r²SCAN+D3(BJ) predicts that Ra2MgCaSe4 (space group P2/m) has a calculated bandgap energy of 2.19 eV.

r²SCAN+D3(BJ) gives tetradymite-type Sb2SeTe2 (space group R-3m) (at 2 GPa) a volumetric strain of -5.142 %.

PET-OMat-S (machine-learned potential) gives Cs<sub>5</sub>AuCl<sub>4</sub> (space group I4/mmm, no. 139) a ΔE<sub>f</sub> of -1.76 eV/atom.

PBEsol+SOC gives PtPdNi<sub>4</sub> (space group F-43m, no. 216) (with the lattice vectors of MnPdNi<sub>4</sub>) a total magnetic moment per atom of 0.48 μ_B/atom.

r²SCAN gives Ta2O5 (space group Pmmn) (+0.8% biaxial strain in the (100) plane) an a-axis length of 3.813 Å, a b-axis lattice constant of 13.11 Å, a cell parameter along the c axis of 3.907 Å, a calculated density of 7.515 g cm⁻³, an average nearest-neighbour interatomic distance of 1.895 Å and a minimum first-shell distance around O of 1.847 Å. As measured, unstrained Ta2O5 (orthorhombic) has a density of 8 g/cm³.

BEEF-vdW predicts that CaLaIn<sub>4</sub> (space group Imm2, no. 44) (under uniaxial strain of -2% in the [100] direction) has a N(E) within ~0.2 eV of E<sub>F</sub> of 0.574 states/eV per atom, a ΔE vs. the undeformed cell of 2.172 meV per atom and an axial stress under uniaxial loading (tensile positive) of -1.214 GPa.

HSE gives In<sub>4</sub>AlAs<sub>2</sub>Sb<sub>3</sub> (space group Imm2, no. 44) (remark: doubtful: it includes the strain energy of another functional's geometry) a ΔE<sub>f</sub> of -0.28 eV/atom.

WC predicts that discandium carbide (Sc<sub>2</sub>C) (space group P-3m1, no. 164) has a N(E) within ~0.2 eV of E<sub>F</sub> of 0.913 states/eV per atom and a mean Fermi speed of 2.116 10⁵ m/s.

HSE predicts that In<sub>4</sub>AsBi<sub>3</sub> (space group P-43m, no. 215) (with the lattice vectors of Ga<sub>4</sub>AsBi<sub>3</sub>) has a calculated bandgap energy of 0.00 eV.

DFT-LDA gives In<sub>2</sub>SnPb (space group I-4m2, no. 119) (remark: without LO-TO splitting) a highest-frequency Γ mode without LO–TO splitting of 104 cm^-1.

GGA-PBEsol gives PdAl<sub>2</sub> (space group Fm-3m, no. 225) (remark: without LO-TO splitting) a highest-frequency Γ mode without LO–TO splitting of 284 cm^-1.

r²SCAN predicts that La<sub>4</sub>SnSeS<sub>2</sub> (space group I-4m2, no. 119) has a ΔE<sub>f</sub> of -2.00 eV/atom.

r²SCAN gives HgZn<sub>3</sub>TeS<sub>3</sub> (space group Cm, no. 8) a ΔE<sub>f</sub> of -0.67 eV/atom.

GGA-PBEsol gives TiS (space group P-6m2) (+0.75% shear strain between [1-100] and [0001]) a N(E) within ~0.2 eV of E<sub>F</sub> of 0.189 states/eV per atom, a mean Fermi speed of 2.223 10⁵ m/s, a ΔE vs. the undeformed cell of 0.401 meV per atom and a shear stress of 1.201 GPa.

r²SCAN gives Ga<sub>4</sub>Al<sub>2</sub>N<sub>3</sub>P<sub>3</sub> (space group P3m1, no. 156) an a-axis length of 3.489 Å, a cell parameter along the c axis of 17.30 Å, a calculated density of 4.259 g cm⁻³ and an average nearest-neighbour interatomic distance of 2.063 Å.

PET-MAD-S 1.6 (machine-learned potential) predicts that InGaB2N4 (space group Amm2) (remark: without LO-TO splitting) has a highest-frequency Γ mode without LO–TO splitting of 962 cm^-1.

GGA-PBEsol gives Ag<sub>2</sub>ZnSiSe<sub>4</sub> (space group I-4, no. 82) a bulk elastic modulus of 62 GPa.

r²SCAN+rVV10 predicts that AlSnTe<sub>3</sub> (space group P-31m, no. 162) has a calculated E<sub>g</sub>^dir of 1.062 eV.

r²SCAN predicts that Mg<sub>2</sub>Zn<sub>3</sub>S<sub>2</sub>Te<sub>3</sub> (space group R3m, no. 160) has a lowest optical-branch frequency at the BZ center (negative for an imaginary mode) of 28.80 cm^-1, an average κ<sub>L</sub> at 300 K of 5.023 W/m·K, a phonon thermal conductivity κ<sub>ph</sub> in the plane normal to c at 300 K of 5.729 W/m·K and a directionally averaged lattice thermal conductivity at 300 K without isotope scattering of 5.139 W/m·K.

DFT-LDA gives AlBNSb (space group Pmm2, no. 25) (remark: without LO-TO splitting) a highest-frequency Γ mode without LO–TO splitting of 893 cm^-1.

evGW0@r²SCAN gives ScAgO<sub>2</sub> (space group P6<sub>3</sub>/mmc, no. 194) (12 GPa) a calculated E<sub>g</sub>^dir of 4.201 eV.

GGA-PBEsol predicts that Mg<sub>6</sub>SO<sub>3</sub>Se<sub>2</sub> (space group P1, no. 1) ((100) in-plane biaxial strain of +2%) has an ε(0) of 9.2.

DFT-LDA gives Cu<sub>2</sub>SiS<sub>3</sub> (space group Imm2, no. 44) (remark: without LO-TO splitting) a highest-frequency Γ mode without LO–TO splitting of 556 cm^-1.

r²SCAN predicts that WNb<sub>2</sub>VC<sub>4</sub> (space group Pmm2, no. 25) has a ΔE<sub>f</sub> of -0.19 eV/atom.

OFR2 gives γ-MoC (space group P-6m2) a N(E) within ~0.4 eV of E<sub>F</sub> of 0.228 states/eV per atom.

r²SCAN predicts that Ag<sub>3</sub>Y<sub>6</sub>Al<sub>2</sub>In (space group Immm, no. 71) has a N(E) within ~0.4 eV of E<sub>F</sub> of 0.633 states/eV per atom.

GGA-PBEsol predicts that InAl<sub>3</sub>P<sub>3</sub>As (space group Pm, no. 6) (remark: without LO-TO splitting) has a highest-frequency Γ mode without LO–TO splitting of 434 cm^-1.

HSE predicts that CaIrZn (space group Imma, no. 74) has a N(E) within ~0.2 eV of E<sub>F</sub> of 0.392 states/eV per atom.

r²SCAN+D3(BJ) predicts that gold difluoride (AuF<sub>2</sub>) (space group Cmce, no. 64) has a N(E) within ~0.4 eV of E<sub>F</sub> of 0.387 states/eV per atom.

HSE predicts that Mg<sub>2</sub>Pb<sub>4</sub>S<sub>3</sub>Se<sub>3</sub> (space group Cm, no. 8) has a lowest optical-branch frequency at the BZ center (negative for an imaginary mode) of 37.86 cm^-1.

SevenNet-0 (machine-learned potential) gives GaAl<sub>6</sub>N<sub>4</sub>As<sub>3</sub> (space group R3m, no. 160) (remark: doubtful: it relaxed to a cell whose proportions differ from the given one's by over 8%) a ΔE<sub>f</sub> of -0.56 eV/atom.

HSE06+D3(BJ) gives iodine trifluoride (IF<sub>3</sub>) (space group Cmc2<sub>1</sub>, no. 36) (1 GPa) an average volume per atom of 16.7 Å^3/atom.